Sc4FeTe in C2/c, No. 15, (010)-oriented surface, d_slab = 12.1 Å by HISS => calculated band gap 0.00 eV